rev-vdW-DF2 gives a 3-atom W cluster on hydroxylated monoclinic HfO2(-111), with 2.3 terminal OH and 2.3 bridging OH per nm² (lowest form found, unreacted with the surface) (remark: the same calculation in r2SCAN+rVV10 missed its lab check; rests on an intact structure that is metastable against reacting with the surface) an Eb = [n E_adatom/slab − E_cluster/slab − (n − 1) E_slab]/n of 2.27 eV, a detachment energy of one atom to an isolated adatom of 3.86 eV, an energy per atom relative to the bulk metal of 3.77 eV and a cluster binding energy per atom with respect to atoms in vacuum (> 0 if bound) of 4.96 eV. PBEsol on r2SCAN geometries gives a recoiling Te atom in Sb2Te3 (tetradymite structure, bonded to 3 Sb, 140-atom cell at 0 K, at r2SCAN+rVV10's lattice, kicked about 3° off [000-1], 121° from pointing at a bonded neighbour, on a line that passes 2.2 Å from the Sb atom 4.8 Å ahead, one trajectory after a recoil of 10.9 eV) (remark: not checked against measurements) a highest potential energy of any trajectory frame, referenced to the ideal crystal of 7.86 eV.